DFT results

With r²SCAN, we obtain for MoTiSiGe3 (space group C2, #5) (-2.25% (010) biaxial strain) a lowest ω_opt(Γ) (< 0 if imaginary) of 121.7 1/cm. Calculations on Ca4GaP (space group P4/mmm, #123) with PBEsol yield a lowest ω_opt(Γ) (< 0 if imaginary) of 63.00 1/cm. Calculations on SrHfN2 (space group P4/nmm) with r²SCAN yield a lowest ω_opt(Γ) (< 0 if imaginary) of 77.74 1/cm, a relative permittivity ε_r (electronic contribution, averaged over directions) of 5.980 and a long-wavelength refractive index n_∞ averaged over polarisation directions of 2.445. Calculations on trirutile-type MgBi2O6 (+1% (001) biaxial strain) with BEEF-vdW yield a lowest ω_opt(Γ) (< 0 if imaginary) of 65.19 1/cm. With r²SCAN, we obtain for Na6S2Se (space group I4/mmm) a lowest ω_opt(Γ) (< 0 if imaginary) of 83.61 1/cm. Calculations on Mg5ZnS2Te4 (space group P3m1) with HSEsol yield a lowest ω_opt(Γ) (< 0 if imaginary) of 23.66 1/cm. Calculations on NaInTe2 (space group I-42d, #122) with r²SCAN yield a lowest ω_opt(Γ) (< 0 if imaginary) of 33.96 1/cm. Calculations on K3AgCl4 (space group Cmmm, #65) with optB88-vdW yield a lowest ω_opt(Γ) (< 0 if imaginary) of 45.55 1/cm. Calculations on MgPt2In (space group I4/mmm) with SevenNet-l3i5 (machine-learned potential) yield a lowest ω_opt(Γ) (< 0 if imaginary) of 90.40 1/cm. With r2SCAN+D3(BJ)-ATM, we obtain for KRhSe2 (space group P-3m1, #164) a lowest ω_opt(Γ) (< 0 if imaginary) of 104.4 1/cm, a relative permittivity ε_r (electronic contribution, averaged over directions) of 9.976 and a long-wavelength refractive index n_∞ averaged over polarisation directions of 3.159. Calculations on HfPtAg (space group I4mm, #107) with HISS yield a lowest ω_opt(Γ) (< 0 if imaginary) of 118.9 1/cm. With LDA, we obtain for SrNiCu2 (space group R3m, #160) a lowest ω_opt(Γ) (< 0 if imaginary) of 73.24 1/cm. Calculations on Cd4HgS2Se3 (space group R3m, #160) with PET-OMAD-S (machine-learned potential) yield a lowest ω_opt(Γ) (< 0 if imaginary) of 19.63 1/cm. Calculations on BaPdGe3 (space group I4mm, #107) (-3% strain along the [110] axis, no transverse cell relaxation) with PBEsol yield a lowest ω_opt(Γ) (< 0 if imaginary) of 100.3 1/cm. With SevenNet-l3i5 (machine-learned potential), we obtain for MgRh2AgB (space group P4/mmm) a lowest ω_opt(Γ) (< 0 if imaginary) of -61.06 1/cm. With LDA+SOC, we obtain for LiScSTe (space group P3m1, #156) a lowest ω_opt(Γ) (< 0 if imaginary) of 113.6 1/cm. With PBEsol, we obtain for BaSrPt2As2 (space group P-3m1, #164) a lowest ω_opt(Γ) (< 0 if imaginary) of 50.57 1/cm, an e-ph resistivity at 300 K (I ∥ ab) of 46.26 μΩ·cm, a ρ_c (phonon-limited, 300 K) of 533.2 μΩ·cm, an electron-phonon coupling strength λ of 1.045 and a 300 K electron mean free path of 2.325 nm. With PET-OMAD-S (machine-learned potential), we obtain for CaMgPd2Al2 (space group P-3m1, #164) a lowest ω_opt(Γ) (< 0 if imaginary) of 66.79 1/cm. With PBEsol, we obtain for Zn3S2Te (space group Imm2, #44) a lowest ω_opt(Γ) (< 0 if imaginary) of 64.09 1/cm. Calculations on Y6TeS12 (space group R-3, #148) with PBEsol yield a lowest ω_opt(Γ) (< 0 if imaginary) of 76.04 1/cm. With r²SCAN, we obtain for Sn7C (space group P-43m, #215) (under +1.5% shear between [001] and [110]) a lowest ω_opt(Γ) (< 0 if imaginary) of 44.17 1/cm. With PBE0, we obtain for Ag2InGaSe4 (space group I-4, #82) a lowest ω_opt(Γ) (< 0 if imaginary) of 30.59 1/cm. Calculations on La3As2Se (space group Immm, #71) with HSE06 yield a lowest ω_opt(Γ) (< 0 if imaginary) of 87.96 1/cm. Calculations on HfIrCu (space group Cmcm, #63) with PBEsol yield a lowest ω_opt(Γ) (< 0 if imaginary) of 85.21 1/cm.